Computed values

SrRhGe3 (#107) (10 GPa) was studied in r²SCAN, where its volume per atom equals 18.4 Å³/atom.

HfScNi4Si4 (#65) was studied in PET-OMAD-S (machine-learned potential), where its volume per atom equals 13.4 Å³/atom.